DFT-LDA run on Pb3ZnSSe3 (Cm) (remark: doubtful: it includes the strain energy of another functional's geometry) finished: E_f = -0.47 eV atom⁻¹
GGA-PBEsol run on Gd3O2F4 (I4/mmm) finished: E_f = -3.66 eV atom⁻¹
GLLB-SC run on NaO (P63/mmc) finished: electron effective mass m* = 0.97 mₑ
r²SCAN run on Al3Ga3P2As4 (P3m1) finished: volume = 22.0 Å³/atom
DFT-LDA run on Pt3O8 (R-3), +2% biaxial strain in (0001), no Poisson relaxation finished: DOS near EF (about ±0.4 eV) = 0.644 states/eV per atom, E_strain = 9.673 meV/atom, mean biaxial stress (tension positive) = 6.566 GPa
GGA-PBEsol run on Nb2WTa5 (Imm2) finished: volume = 17.3 Å³/atom
r²SCAN run on BaAg2CuF8 (I-4), at 5 GPa finished: DOS near EF (about ±0.4 eV) = 0.246 states/eV per atom, spin polarisation of the electronic states near the Fermi level = 16.27 %, maximum site-projected spin moment = 0.709 μB
GGA-PBEsol run on UZn2P2O10 (C2/m) finished: Voigt–Reuss–Hill shear modulus = 36.87 GPa, aggregate Young's modulus Y (VRH) = 96.76 GPa, Voigt-Reuss-Hill Poisson ratio ν_VRH = 0.312, isotropic aggregate VP = 5.135 km/s, vt (polycrystal) = 2.683 km/s
GGA-PBEsol run on ZrSi (Cmmm), on the lattice of NbSi finished: computed band-gap energy = 0.00 eV [measured: unstrained ZrSi (B27, Pnma): band gap = 0 eV (metallic, no gap)]
HISS+SOC run on ZrNiSi3 (Cmmm), at a pressure of 12 GPa finished: volume = 13.7 Å³/atom
GGA-PBEsol run on NbPt (Pnma) (remark: without LO-TO splitting) finished: highest phonon wavenumber at q = 0 (without LO–TO splitting) = 236 1/cm
PET-OMAD-S (machine-learned potential) run on Ti4C3Sb (R-3m) (remark: without LO-TO splitting) finished: highest phonon wavenumber at q = 0 (without LO–TO splitting) = 677 1/cm
HSE run on LaIr2Sn2 (I4/mmm), at the lattice parameters of LaIr2Ga2 finished: C33 = 415.4 GPa, C44 = 83.16 GPa, Voigt-Reuss-Hill Poisson ratio ν_VRH = 0.355, isotropic aggregate VP = 5.197 km/s, vt (polycrystal) = 2.462 km/s, Debye temperature (elastic) = 310.1 K
r²SCAN run on InGaWO6 (P-31c) finished: E_f = -2.10 eV atom⁻¹
r2SCAN-L run on Sb2S3 (R-3c) finished: computed band-gap energy = 1.18 eV [measured: Sb2S3 (antimonite, Pnma): band gap = 1.7 eV]
HSE run on Sr2Ca2SiGe (Imma), +3% (001) biaxial strain finished: volume = 32.8 Å³/atom
DFT-LDA run on Pt4Ni3Ga (I4/mmm) finished: net spin moment = 0.27 μB per atom
rMS-RPBEl run on InC4Se2F2 (P-1) finished: DOS near EF (about ±0.4 eV) = 0.088 states/eV per atom
HSE run on TiRh2Ga (Fm-3m) finished: computed band-gap energy = 0.00 eV
PET-OMat-S (machine-learned potential) run on YAu3Si2 (P6/mmm) (remark: without LO-TO splitting) finished: highest phonon wavenumber at q = 0 (without LO–TO splitting) = 281 1/cm
HSE12s run on Co3Au3Sn2 (Pm) finished: computed band-gap energy = 0.00 eV
GGA-PBEsol run on InGaP2 (P3m1), +1.5% (0001) biaxial strain finished: directionally averaged hole effective mass (harmonic mean) = 0.167 mₑ, E_strain = 4.830 meV/atom, mean biaxial stress (tension positive) = 2.248 GPa
GGA-PBEsol run on SrZnO2 (P4/mmm) finished: lowest zone-centre optic mode frequency (negative when imaginary) = -242.9 1/cm
r²SCAN run on WCr3P6Sb2 (Cm) (remark: doubtful: the average over energy may be far from the value at the Fermi level itself, and can even change the other way) finished: DOS near EF (about ±0.4 eV) = 0.284 states/eV per atom